We ran HSE06 on Al2B3N5 in I-4m2 (at 10 GPa) and found that its volume is 7 Å³ per atom. When BaHN in Pnma, orthorhombic is calculated with PBEsol (remark: doubtful), the hole mass (harmonic mean over directions) is 0.748 m_e. When LiCu2VS3Se in Cm, monoclinic is calculated with AM05, the mean electron mass is 2.74 electron masses. We ran HSE06 on Mg2CdZnTe4 in P-4m2, tetragonal ((110) in-plane biaxial strain of +1%) and found that its calculated smallest direct gap is 2.320 eV. When NbWS4 in Amm2, orthorhombic is calculated with BEEF-vdW, the volume is 20 Å³ per atom. We ran PET-OMat-S (machine-learned potential) on CsRb2InBrCl3 in Pm, monoclinic and found that its volume is 40 Å³ per atom. When CaN2Cl2 in C2/m, monoclinic ((001) in-plane biaxial strain of +1.6%) is calculated with MACE-MPA-0+D3(BJ) (machine-learned potential), the volume is 28 Å³ per atom. We ran HSE06 on NbSi5Mo2Ru4 in I4/mmm, tetragonal and found that its volume is 13 Å³ per atom.